Computed values

compound & space group & system & method & electron affinity (EA) [eV] \\
\hline
F12Mn3SrTl4 & No. 229 & (100) face, top layer half a layer of Tl4F2, then F, from the bulk band edges & r2SCAN+U & 2.02 \\
N8Si5Sr2 & No. 31 & (001) face, top layer Si, then Sr, from the bulk band edges & r2SCAN & 0.09 \\